With SevenNet-l3i5 (machine-learned potential), we obtain for In2Ga3N5 (I-4m2) a bulk modulus of 153 GPa.

With GGA-PBEsol, we obtain for Sn<sub>2</sub>GeSi<sub>9</sub> (P3m1, trigonal) (+1.2% uniaxial deformation along [0001]) a density of states within about 0.4 eV of the Fermi level of 0.144 states/eV per atom, an energy relative to the unstrained cell of 1.534 meV/atom and a uniaxial stress, positive in tension of 1.811 GPa.